{"formula": "tetragonal intermetallic CaSc2", "sg": "#139", "xc": "DFT-r2SCAN", "atomic volume [Å³ per atom]": 30.0}
{"formula": "AgI", "sg": "F-43m", "expt.": "AgI (phase not stated): electron mass 0.53 m_e (weighted average over directions)", "xc": "DFT-r2SCAN", "me* [mₑ]": 0.22}
{"formula": "rhombohedral ytterbium magnesium sulfide YbMg4S5", "sg": "#166", "xc": "DFT-HSE06", "calculated energy gap [eV]": 1.94}
{"formula": "Fe2BeSi", "sg": "I4/mmm", "xc": "DFT-r2SCAN", "ρ [g/cm3]": 6.24, "E_coh per atom [eV/atom]": 4.62, "DOS(EF) [per eV per atom]": 0.546}
{"formula": "trigonal cesium sodium actinium oxide Cs4Na3Ac7O14", "sg": "#156", "xc": "DFT-r2SCAN", "ε_inf": 3.55, "lowest zone-centre optical mode frequency [cm-1]": 9, "wavenumber of the highest vibrational mode at the Brillouin zone center with TO–LO splitting [cm-1]": 485, "average polar-mode frequency ⟨ω⟩ [cm-1]": 132, "phonon contribution to the static relative permittivity": 13.1}
{"formula": "cubic intermetallic CuGa", "sg": "#198", "xc": "DFT-r2SCAN", "net magnetization [μB per atom]": 0.00}
{"formula": "ZrTiO4", "sg": "Pca21", "xc": "DFT-r2SCAN", "atomic volume [Å³ per atom]": 10.9}
{"formula": "cubic Br3CsSn", "xc": "DFT-HSE06", "calculated energy gap [eV]": 0.86}
{"formula": "tetragonal intermetallic Sr3Pt", "sg": "#140", "xc": "DFT-PBE", "E_form [eV/atom]": -0.26}
{"formula": "tetragonal ordered Na1.5Li2.5SiO4", "sg": "#80", "case": "temperature: 300", "xc": "self-consistent phonons (a learned potential corrected by r2SCAN, on DFT's structure as the potential relaxed it when warm)", "SCPH lowest static phonon frequency of the superlattice at 300 K with an interatomic potential corrected to the r2SCAN level [cm-1]": 52, "static-limit frequency of the lowest-lying mode that doubles the unit cell, from SCPH at 300 K with a machine-learned potential corrected to the r2SCAN level [cm-1]": 52, "static ω(Γ) of the lowest optical branch at T = 300 K (SCPH, ML potential corrected to r2SCAN) [cm-1]": 55, "static frequency of the softest zone-centre optic mode, when that mode is polar, from SCPH at 300 K using an r²SCAN-corrected interatomic potential [cm-1]": 55, "σ^A (300 K, SCPH, r²SCAN-corrected MLIP, incl. zero-point motion)": 0.22, "SCPH volume V at T = 300 K with an interatomic potential corrected to the r2SCAN level [Å³ per atom]": 10.88}
{"formula": "NaCl-type BrK", "expt.": "band gap 7.6 eV", "xc": "DFT-HSE06", "calculated minimum direct band gap [eV]": 5.60}
{"formula": "Li4O(O2)", "sg": "P-6m2", "xc": "DFT-r2SCAN", "E_form [eV/atom]": -1.62}